{"compound": "ordered CoAuIn1.5Al1.5", "space_group": "Pm", "method": "PBE", "smallest first-neighbour distance of aluminum [Å]": 2.399, "largest Al–ligand distance in the first coordination shell [Å]": 2.983}
{"compound": "ordered In0.125Ga0.875Se0.5S0.5", "space_group": "Cm", "method": "HSE06@PBE", "computed band gap [eV]": 1.8}
{"compound": "CdZn2O3", "space_group": "P6_3mc", "system": "uniaxial [0001] strain of +2.4%, laterally clamped", "method": "PBEsol", "mean distance to the closest neighbouring atom [Å]": 2.008, "smallest first-neighbour distance of zinc [Å]": 1.956, "largest Zn–ligand distance in the first coordination shell [Å]": 2.020}
{"compound": "ordered Ta0.5Nb0.5As0.5P0.5", "space_group": "Imm2", "system": "10 GPa", "method": "LDA", "V/N [Å^3/atom]": 15}